| Formula | System | Theory | Remark | d_O-N [Å] | Harmonic wavenumber of the highest localised defect vibration (host immobilised) [1/cm] | QTAIM charge of that O atom [e] | QTAIM charge of that N atom [e] |
|---|---|---|---|---|---|---|---|
| substitutional N at the O site in amorphous InGaZnO4 quenched at 3 K/ps | charge +1, as N bonded to an O, with O bonded to Ga at 1.87 Å, In at 2.58 Å, and N bonded to Ga at 1.99 Å, Zn at 2.03 Å, In at 2.18 Å | r2SCAN | a learned potential made the glass | 1.496 | 842 | -0.87 | -0.90 |
| N_O in amorphous In-Ga-Zn-O (In:Ga:Zn = 4:2:3) | charge +1, as N bonded to an O, with O bonded to Zn at 1.97 Å, Zn at 2.09 Å, and N bonded to Ga at 1.88 Å, Zn at 1.95 Å, In at 2.19 Å | r2SCAN | a learned potential made the glass | 1.541 | 741 | -0.90 | -0.90 |
| N_O in amorphous In-Ga-Zn-O (In:Ga:Zn = 1:1:2) | charge +1, as N bonded to an O, with O bonded to Zn at 1.99 Å, In at 2.36 Å, and N bonded to Zn at 1.94 Å, Ga at 1.95 Å, Zn at 1.98 Å | r2SCAN | a learned potential made the glass; the holes would rather be in the valence band | 1.537 | 722 | -0.89 | -0.90 |
| substitutional N on the O site in amorphous In-Ga-O (In:Ga = 3:1) | charge +1, as N bonded to an O, with O bonded to In at 2.22 Å, In at 2.22 Å, and N bonded to Ga at 1.97 Å, In at 2.20 Å, In at 2.21 Å | r2SCAN | a learned potential made the glass | 1.489 | 840 | -0.90 | -0.87 |
| N_O in amorphous In-Ga-Zn-O (In:Ga:Zn = 5:1:6) | charge +1, as N bonded to an O, with O bonded to Ga at 1.90 Å, In at 2.35 Å, and N bonded to Zn at 1.98 Å, In at 2.15 Å, In at 2.23 Å | r2SCAN | a learned potential made the glass | 1.524 | 753 | -0.92 | -0.83 |
| N on O's site in amorphous In-Ga-Zn oxide (In:Ga:Zn = 2:1:1) | charge +1, as N bonded to an O, with O bonded to Ga at 1.89 Å, In at 2.44 Å, In at 2.65 Å, and N bonded to Ga at 1.90 Å, Ga at 1.96 Å, Zn at 2.10 Å | r2SCAN | a learned potential made the glass | 1.528 | 769 | -0.90 | -0.93 |